* Mo_4 supported on α-cristobalite SiO2(101) with Si-CH3 groups at a coverage of 4.9 nm⁻², most favorable adsorption geometry found, cluster unreacted with the surface: r2SCAN+rVV10 (remark: this method missed its lab check; rests on an intact structure that is metastable against reacting with the surface) binding energy per atom relative to isolated adatoms (positive = bound) 1.98 eV, energy cost of splitting off one atom as an isolated adatom 3.50 eV, reaction energy for dissociation into adsorbed fragments of 2 and 2 atoms 2.72 eV